the reaction AlH* → Al* + H* on Ir(111) by optB88-vdW//rev-vdW-DF2 (remark: the same calculation in rev-vdW-DF2 missed its lab check; an earlier saddle may be higher) → Ea from the adsorbed reactant 0.22 eV
aqueous conversion of [VO2(C6H5O2)(OH)]⁻ (tetrahedral, singlet, ligand bound by 1 phenolic O, protonated at phenolic O) to [VO(C6H4O2)(OH)2(H2O)]⁻ (octahedral, singlet, ligand bound by 2 phenolic O), balanced by liquid water; ligand, in any protonation state: catecholate by ωB97M-V/SMD//B3LYP-D4 with no outer waters (remark: not checked against measurements) → standard-state Gibbs free energy change (25 °C) 20.5 kJ/mol
La2O3 (space group P-3m1, #164), A-type structure, in shear on (10-11) along [-12-10], other stresses relaxed by r2SCAN (remark: the indices depend on the axes' setting, which may be turned 180° about c from the usual one) → change in volume when sheared to 1.4% strain 0.0 %, change in volume when sheared to 3.5% strain 0.1 %, change in volume when sheared to 7% strain 0.5 %, change in volume when sheared to 10.5% strain 1.0 %, change in volume when sheared to 14% strain 1.8 %, change in volume when sheared to 17.5% strain 2.7 %
InGaZnO4 quenched into the amorphous state at 270 K ps⁻¹, O atom (bonded to 1 In and 2 Zn; to 1 In, 1 Ga and 2 Zn without the defect; 3.06 Å from the defect) at an O vacancy (charge +2; the missing O was bonded to 1 In, 1 Ga and 1 Zn; nearest metals In at 2.6 Å, Zn at 2.7 Å, Zn at 2.8 Å, Ga at 2.9 Å and In at 3.1 Å) by r2SCAN (remark: such values missed their lab check; a learned potential made the glass; includes a lasting rearrangement of the glass) → ¹⁷O C_Q 4.23 MHz, electric field gradient asymmetry parameter 0.72
amorphous SiO2 with 4.1 OH per nm², reaction O-H* + RuO4 → O-RuO3(OH)* at a full inhibitor layer of octylphosphonic acid (bound by OctPO3H2 + OH* → PC8H18O3* + H2O; 4.1 per nm²), less one molecule per cell,, 1.45 nm² cell, gas at 10 Pa by transition-state theory on r2SCAN+rVV10 (remark: not checked against measurements; an unconfirmed saddle; one patch of a glass that a learned potential made; the product can fall back, so it assumes a further step that takes 1 s; the reference layer relaxed to a lower form; the slab has a lower form; with estimated vibrations) → log10 of net reaction events per site per second at 150 °C, disregarding competing reactions -19.8, log10 of net reaction events per site per second at 250 °C, disregarding competing reactions -18.4, log10 of net reaction events per site per second at 350 °C, disregarding competing reactions -17.4
the gas-phase dissociation BCl2(OMe)⁺ → BCl(OMe) + Cl⁺ by ωB97M-V//ωB97X-D3(BJ) (remark: not checked against measurements) → reaction energy for dissociation at 0 K 7.27 eV
reaction Co(CH2CHCH2)(CO)3(g) + SiH3CH3(g) → CoSi(s) + C2H4(g) + C2H2(g) + 3 CO(g) + 5/2 H2(g) by r2SCAN+rVV10//rev-vdW-DF2 (remark: this method missed its lab check, putting depositions too far uphill) → ΔE_elec of reaction 4.85 eV, reaction Gibbs energy at 200 °C with all gaseous species at partial pressures of 1 bar 0.87 eV, reaction Gibbs energy at 300 °C with all gaseous species at partial pressures of 1 bar 0.15 eV, reaction Gibbs energy at 400 °C with all gaseous species at partial pressures of 1 bar -0.58 eV
rutile-phase TiO2, (001) layer locked in plane to the RhO2 lattice, P42/mnm space group, parent rutile cell with b ≥ a by r2SCAN+rVV10 (remark: not checked against measurements) → lattice parameter along the a axis 4.472 Å, b-axis length 4.472 Å, length of lattice vector c 3.003 Å, formula unit volume Vfu 30.02 Å^3
a-Ta2O5 with a surface OH coverage of 4.7 per nm², reaction Ru(C6H6)(chd) → Ru(C6H6)* + chd (Ru(C6H6)(chd) = (benzene)(1,3-cyclohexadiene)ruthenium), in-plane cell area 1.27 nm² by HSE06-D3(BJ)//r2SCAN+rVV10 (remark: r2SCAN+rVV10 missed its lab check on barriers; a lower path may exist; one patch of a glass that a learned potential made; the saddle may be that of another motion; the slab has a lower form) → activation energy from the adsorbed state 2.46 eV, transition-state energy referenced to the reactants at infinite separation 0.97 eV
Si, arsenic interstitial (As_i), charge 0, spin 1/2, about Cs symmetry, nucleus: Si with 1 As at 2.27 Å and 3 Si at 2.28 to 2.37 Å, 2.27 Å from the atom with the most spin by HSE06 → spin-up minus spin-down electron count in the atom's Voronoi cell 0.063 electrons, spin-up minus spin-down p occupation in the atom's PAW sphere 0.025 electrons, integrated d spin density inside the atomic PAW sphere 0.002 electrons
gas-phase reaction Ru(CO)4(N2) → Ru(CO)4 + N2 by a collision-limit estimate on r2SCAN-D4//PBE0-D3(BJ) (remark: not checked against measurements) → upper-bound log10 k(p→∞) at 200 °C, with k in s⁻¹ 12.4
Ti(NH2)CpCl adsorbed on N/Ti-terminated TiN(100) by rev-vdW-DF2 → Bader charge on the adsorbate (net) -0.21 e, ΔΦ (after minus before adsorption) at one adsorbate per 1.07 nm² -0.06 eV, wavenumber of the stiffest harmonic adsorbate mode 3441 1/cm
bare Cu(111) surface, tricarbonyl(trimethylenemethane)ruthenium adsorbed on a full inhibitor layer of butylphosphonic acid (bound by BuPO3H2 → PC4H10O3* + ½ H2; 5.4 per nm²), less one molecule per cell,, in-plane cell area 1.48 nm² by rev-vdW-DF2//r2SCAN+rVV10 (remark: not checked against measurements; the reference layer relaxed to a lower form) → molecular adsorption energy, E(surface + molecule) − E(surface) − E(molecule) -0.34 eV
gas-phase reaction Ru(tfac)2 → Ru(tfac) + tfac, tfac: trifluoroacetylacetonato by ωB97M(2)//PBE0-D3(BJ) (remark: not checked against measurements; a ground state's spin is unsure) → reaction enthalpy for bond cleavage at 298 K 450.5 kJ/mol
HfO2/SiO2 on Si(001), O atom (bonded to 2 Si at 1.64 Å with an angle of 149°; 1.6 Å from the defect's centre; at the Si/SiO2 interface at the channel's lower face) at a Si dangling bond (backed by two Si and one O) (charge 0; spin moment 1 μB; 0.5 Å into the Si from the Si/SiO2 interface at the channel's lower face) in a stack by HSE06 ΔSCF (remark: atoms' shifts narrowly missed their lab check; one small model of the interface; the mean of any spin-split line) → O 1s binding energy shift with respect to the same atom without the defect -0.08 eV
Co–Tl pair (neutral atoms, isolated), lowest-lying state found, measured from the free-atom dissociation limit by scalar-relativistic LDA (remark: not checked against measurements) → interaction energy ΔE_int at 0.8 Å 463.1 eV, interaction energy ΔE_int at 0.9 Å 283.5 eV